First-principles data

PBE gives cubic potassium hexabromorhenate(IV) (space group Fm-3m, cubic) (remark: not the ground state) a magnetic moment of 0.3 μB/atom. revPBE gives Co3HgC (cobalt mercury carbide) (space group Pm-3m, cubic) a magnetic moment of 0.3 μB/atom.